Simulation summary

Compound  Symmetry  measured  Functional  Random phase approximation (RPA) bulk modulus B [GPa]
Th₂PTe  #166  -  the RPA on the bulk modulus (on r2SCAN's orbitals)  87
γ-CuI  -  bulk modulus = 35.5 GPa  the RPA on the bulk modulus (on r2SCAN's orbitals)  43
Sn₃PbTe₄  #221  -  the RPA on the bulk modulus (on r2SCAN's orbitals)  47
Nb₄C₃N  #166  -  the RPA on the bulk modulus (on r2SCAN's orbitals)  307
Sr2Ge  Fm-3m  -  the RPA on the bulk modulus (on r2SCAN's orbitals)  31
Y2Rh3AuHg2  Cmmm  -  the RPA on the bulk modulus (on r2SCAN's orbitals)  136
Cd₂SrO₃  #164  -  the RPA on the bulk modulus (on r2SCAN's orbitals)  124
ordered RhCd₀.₅Zn₀.₅  #225  -  the RPA on the bulk modulus (on r2SCAN's orbitals)  164
Zr₇N₈  #2  -  the RPA on the bulk modulus (on r2SCAN's orbitals)  246
ordered Ta₀.₅Nb₀.₅O₂  #4  -  the RPA on the bulk modulus (on r2SCAN's orbitals)  245
ReWC₂  #187  -  the RPA on the bulk modulus (on r2SCAN's orbitals)  411
WTa₄  #87  -  the RPA on the bulk modulus (on r2SCAN's orbitals)  219